First-principles data

r²SCAN gives LaPdPt (space group Cmcm) an EFG tensor eigenvalue Vzz for Pt of 25.7 ×10²¹ V/m² and an EFG asymmetry parameter η at the Pt site of 0.85.